First-principles data

(100) In4AlP5 surface (I-4m2), t_film = 4.1 Å | PBEsol | electron affinity: 3.7 eV
(11-20) Pt2Zn4AlSi surface (P-6m2), t_film = 4.2 Å | HSE06 | work function: 4.5 eV
Hf3SiN (Cmcm) | PBEsol | volume: 16 Å³ per atom
(10-10) MgCd3Zn2S6 surface (P31m), t_film = 6.0 Å | HSE12 | calculated smallest direct gap: 3.810 eV
Rh2NiSn (Fm-3m), (110) surface, 6.5 Å film | HSE12 (remark: doubtful) | work function: 4.4 eV
(110) Al2SiS surface (I-42d), t_film = 11.7 Å | HSE06 | electron affinity: 4.3 eV
Tl2SnF2Cl4 (C2/m), substitutional Hg impurity at the Tl site (HgTl), 1 of 8 replaced | r2SCAN+rVV10 | net spin moment of the cell: 1 μB | largest spin moment on one atom: 0.555 μB
(010) AuGaTe3 surface (P-1), t_film = 12.8 Å | mBEEF | ionization potential: 4.9 eV